AgTaAs2O8 in P-3m1 was studied in r2SCAN, where its shortest As–O distance equals 1.62 Å, its shortest Ta–O distance equals 1.96 Å and its shortest Ag–O distance equals 2.65 Å.